Computed values

formula; case; method; remark; ¹⁷O quadrupolar coupling constant C_Q [MHz]
amorphous InGaZnO4 of low density (5.24 g/cm³); "O atom (bonded to 3 In; to 4 In without the defect; 3.73 Å from the defect) at interstitial H (charge -1; as a hydroxyl; nearest metals Zn at 2.4 Å, Zn at 2.4 Å, Ga at 2.6 Å, In at 2.9 Å and In at 3.5 Å)"; LAK on r²SCAN geometries; "such values missed their lab check; a learned potential made the glass; it may ionize in a larger cell; metals trap two of the electrons, and in HSE06 such forms are almost never as stable as charge +1"; 4.51